Ga/W co-substituted anatase TiO₂ with 2 Ga and 1 W on the Ti sublattice per 16 f.u., lowest-energy configuration found, relaxed to zero stress, space group P4̄m2 by r2SCAN+rVV10 (remark: not checked against measurements) → theoretical band gap 2.6 eV